Computed values

Cu₂InAlS₂Se₂ (P1) by HSE → theoretical Eg 1.76 eV
W₄Co (I4/m) by optPBE-vdW → theoretical Eg 0.00 eV
Ni₄In₃Sn₃ (P2/m), 1/1 superlattice by GGA-PBEsol → formation energy -0.17 eV/atom
CaCoAuGe2 (I-4m2) by PET-OMat-S (machine-learned potential) → modulus of rigidity (Hill average) 30.90 GPa, modulus of elasticity (Hill average) 81.88 GPa, elastic stiffness coefficient c11 122.0 GPa, elastic stiffness coefficient c12 41.53 GPa, elastic stiffness coefficient c13 63.61 GPa, elastic stiffness coefficient c33 123.7 GPa
Mg₂SiAl₂ (P2/m) by GGA-PBEsol (remark: doubtful: the k-mesh, or the interpolation on it, may be too coarse) → lattice constant a 4.298 angstrom, b-axis lattice constant 2.964 angstrom, c-axis length 7.310 angstrom, cell angle beta (conventional cell) 106.9 degrees
CuIrAl₁₀ (Pmmm), 1/1 superlattice by r²SCAN → near-Fermi-level density of states (DOS, window half-width ≈ 0.4 eV) 0.310 states/eV per atom
CaCoAuSiGe (P4̄m2), 4/4 superlattice by GGA-PBEsol → magnetization M 0.23 μB/atom
Ta4Pt4SiGe3 (Pm) by PET-OMAD-S (machine-learned potential) → bulk modulus B 192 GPa
SnAsSe3, sheet by PET-OMAD-S (machine-learned potential) (remark: doubtful: it includes the strain energy of another functional's geometry) → formation energy -0.22 eV/atom
LaAg2In2 (I4/mmm) by WC → near-Fermi-level density of states (DOS, window half-width ≈ 0.4 eV) 0.635 states/eV per atom
Co2Ag (I4/mmm) by r²SCAN (remark: doubtful: it includes the strain energy of another functional's geometry) → formation energy 0.30 eV/atom
PbZnSeTe, sheet, two monolayers stacked with a 180° twist, selenium above zinc by rVV10 → interlayer binding energy of the bilayer 0.310 J/m²
WNbSe2S2 (P3m1), 4 + 4 superlattice by DFT-LDA → near-Fermi-level density of states (DOS, window half-width ≈ 0.4 eV) 0.424 states/eV per atom
ZrTiNb₄Cd₂ (Pmmm), 2/2 superlattice by SevenNet-l3i5 (machine-learned potential) → V/N 19.3 Å^3/atom
HfCrCu₆ (P4/mmm), 1/1 superlattice by rMS-RPBEl → V/N 13.5 Å^3/atom
ZrWSe4 (R3m), 1 + 1 superlattice by r²SCAN+rVV10 → bulk modulus B 44 GPa